First-principles data

Task: estimate the rev-vdW-DF2 with HSE06 band edges result for Ni on Mg's site in MgZnSe2 (space group P-4m2) (an ordered alloy, with the pure elements as reservoirs) (remark: not checked against measurements).
Answer: defect formation energy with EF halfway between the VBM and CBM 2.94 eV and thermodynamically stable charge state at EF = E_VBM + Eg/2 0.00 e

Task: estimate the r2SCAN with HSE06 band edges result for Nb replacing Al (NbAl) in Ga₇AlAs₈ (space group F4̄3m, no. 216) (ordered alloy, chemical potentials referenced to the elemental phases) (remark: not checked against measurements).
Answer: defect formation energy with EF halfway between the VBM and CBM 2.02 eV and thermodynamically stable charge state at EF = E_VBM + Eg/2 0.00 e

Q: What does r2SCAN+rVV10 with HSE06 band edges give for a Li interstitial defect (Liᵢ) in GaAlSb₂ (space group P4̄m2, no. 115) (ordered alloy, chemical potentials referenced to the elemental phases) (remark: a lower state may be missing; not checked against measurements)?
A: The defect formation energy with EF halfway between the VBM and CBM is -0.47 eV and the thermodynamically stable charge state at EF = E_VBM + Eg/2 is 1 e.

Q: What does HSE06 hybrid DFT give for interstitial Ag in cubic Sc2O3 (space group Ia-3) (with the pure elements as reservoirs) (remark: a lower state may be missing; not checked against measurements)?
A: The defect formation energy with EF halfway between the VBM and CBM is 4.58 eV, the thermodynamically stable charge state at EF = E_VBM + Eg/2 is 1 e, the defect formation energy of the +3 charge state for EF at the valence band edge is 0.08 eV, the defect formation energy of the +2 charge state for EF at the valence band edge is 0.71 eV and the defect formation energy of the +1 charge state for EF at the valence band edge is 1.72 eV.

Q: What does rev-vdW-DF2 with HSE06 band edges give for Pd replacing Zn (PdZn) in ZnTe (chemical potentials referenced to the elemental phases) (remark: not checked against measurements)?
A: The defect formation energy with EF halfway between the VBM and CBM is 1.39 eV and the thermodynamically stable charge state at EF = E_VBM + Eg/2 is -1 e.

Q: What does HSE06 hybrid DFT give for a Mg interstitial defect (Mgᵢ) in InAlP₂ (space group P4̄m2, no. 115) (chemical potentials referenced to the elemental phases) (remark: a lower state may be missing; not checked against measurements)?
A: The defect formation energy with EF halfway between the VBM and CBM is 1.07 eV, the thermodynamically stable charge state at EF = E_VBM + Eg/2 is 2 e and the defect formation energy of the +2 charge state for EF at the valence band edge is -1.20 eV.

Task: estimate the rev-vdW-DF2 with HSE06 band edges result for Al on Cd's site in zinc-blende CdTe (space group F-43m) (with the pure elements as reservoirs) (remark: not checked against measurements).
Answer: defect formation energy with EF halfway between the VBM and CBM -0.20 eV and thermodynamically stable charge state at EF = E_VBM + Eg/2 1 e

Task: estimate the rev-vdW-DF2 with HSE06 band edges result for a Pt interstitial defect (Ptᵢ) in In₃AlAs₄ (space group P4̄3m, no. 215) (ordered alloy, chemical potentials referenced to the elemental phases) (remark: a lower state may be missing; not checked against measurements).
Answer: defect formation energy with EF halfway between the VBM and CBM 1.42 eV and thermodynamically stable charge state at EF = E_VBM + Eg/2 0.00 e